When NiTe2 (Fd-3m) is calculated with r2SCAN+rVV10, the density ρ is 7.18 g/cm3, the energy above the lowest-energy combination of other phases is 25 meV per atom, the E_coh is 3.53 eV per atom and the DOS(EF) is 0.49 per eV per atom. Measurements on NiTe2 (melonite, P-3m1) find a density of 7.35 g/cm³ (specific gravity of mineral).

When PdTiO2 (P2_1/m, monoclinic) is calculated with r2SCAN+U, the density ρ is 6.21 g/cm3, the energy above the lowest-energy combination of other phases is 72 meV per atom and the DOS(EF) is 0.35 per eV per atom.

We ran r2SCAN+rVV10 on AlBSF4 (P-1, triclinic) and found that its density ρ is 2.39 g/cm3, its energy above the lowest-energy combination of other phases is 41 meV per atom and its E_coh is 5.27 eV per atom.

We ran r2SCAN on Ag2Ir2O5 (Cmc21) and found that its density ρ is 10.43 g/cm3, its energy above the lowest-energy combination of other phases is 58 meV per atom, its E_coh is 4.42 eV per atom and its DOS(EF) is 0.31 per eV per atom.

When AlSi3 (R3m, rhombohedral) is calculated with r2SCAN, the density ρ is 2.15 g/cm3, the E_coh is 4.18 eV per atom and the DOS(EF) is 0.327 per eV per atom.

We ran r2SCAN on CuHf2O5 (P2_1/c, monoclinic) and found that its density ρ is 9.26 g/cm3, its energy above the lowest-energy combination of other phases is 43 meV per atom and its E_coh is 6.85 eV per atom.

When TiCu3P2 (P-3m1, trigonal) is calculated with r2SCAN+rVV10, the density ρ is 6.08 g/cm3, the energy above the lowest-energy combination of other phases is 40 meV per atom, the E_coh is 4.53 eV per atom and the DOS(EF) is 0.20 per eV per atom.

When SrMn2PtTe6 (C2/m, monoclinic) is calculated with r2SCAN, the density ρ is 5.89 g/cm3, the energy above the lowest-energy combination of other phases is 138 meV per atom, the E_coh is 3.40 eV per atom and the DOS(EF) is 0.40 per eV per atom.

When CaYNiF7 (P2_1, monoclinic) is calculated with r2SCAN+U, the density ρ is 4.26 g/cm3 and the energy above the lowest-energy combination of other phases is 32 meV per atom.

When BaRh2SiS6 (C2, monoclinic) is calculated with r2SCAN, the density ρ is 4.22 g/cm3 and the E_coh is 4.56 eV per atom.

We ran r2SCAN+rVV10 on La2CoTiS5 (P2_1/c, monoclinic) and found that its density ρ is 4.96 g/cm3, its energy above the lowest-energy combination of other phases is 44 meV per atom and its E_coh is 5.65 eV per atom.

We ran r2SCAN on Ag4CdFe2TiO8 (C2/m, monoclinic) and found that its density ρ is 6.58 g/cm3 and its E_coh is 4.42 eV per atom.